Calculated properties

RPA@r2SCAN gives half-Heusler VCoGe (remark: doubtful: it includes the strain energy of another functional's geometry) an E − E(P4/nmm) of -384.0 meV per atom. r2SCAN+rVV10 gives PbO (P63mc) an E − E(P4/nmm) of 247.7 meV per atom. RPA@r2SCAN gives NaHSe (P4mm) (remark: doubtful: it includes the strain energy of another functional's geometry) an E − E(P4/nmm) of 51.79 meV per atom. SevenNet-0 (machine-learned potential) gives SnTe3 (Cmcm) (remark: doubtful: it includes the strain energy of another functional's geometry) an E − E(P4/nmm) of 0.09 meV per atom. SevenNet-0 (machine-learned potential) gives CuPt-ordered In2AsSb (R3m) an E − E(P4/nmm) of -145.2 meV per atom. revTPSS gives CoNiCu (I4mm) (remark: doubtful: it includes the strain energy of another functional's geometry) an E − E(P4/nmm) of 53.62 meV per atom. AM05 gives FeAlGe (Pnma) (remark: doubtful: it includes the strain energy of another functional's geometry) an E − E(P4/nmm) of 74.95 meV per atom. PET-OMat-S (machine-learned potential) gives RuSi (P63/mmc) an E − E(P4/nmm) of 93.81 meV per atom. HSE gives WC (P63/mmc) (remark: doubtful: it includes the strain energy of another functional's geometry) an E − E(P4/nmm) of -243.3 meV per atom. EAM (force field) predicts that TiNiCu2 (F-43m) has an E − E(P4/nmm) of -4.74 meV per atom.